Simulation summary

Task: estimate the r2SCAN on r2SCAN+rVV10 geometries result for a Pca2_1 ZrO2 (001) slab in vacuum (6 cation layers) (polar along c, 1×2 in-plane supercell, 2 ion pairs adsorbed (OH⁻ on the positive side, H⁺ on the negative side), 2 substitutional dysprosium on zirconium sites and 1 oxygen vacancy per 53 Å² supercell, dopants in the cation plane nearest the negative polar surface) (remark: the same calculation in r2SCAN+rVV10 missed its lab check; the doped film is only metastable with the dopants in the middle; includes a rearrangement of a face with the dopants in the middle).
Answer: segregation energy from the film's middle (negative if favorable) -0.200 eV per Dy

Q: What does PBEsol on r2SCAN+rVV10 geometries give for a free-standing (101) film of 6 cation layers cut from tetragonal (P42/nmc) Hf0.5Zr0.5O2 (indexed on a 3.6 × 3.6 × 5.2 Å cell, Hf and Zr in alternate planes, bare, doped with 2 Dy for Hf and 1 O vacancy per 45 Å² cell, dopants in the outermost cation layer) (remark: the same calculation in r2SCAN+rVV10 missed its lab check; the doped film is only metastable; the doped film is only metastable with the dopants in the middle; includes a rearrangement of a face with the dopants in the middle)?
A: The segregation energy from the film's middle (negative if favorable) is -0.532 eV per Dy.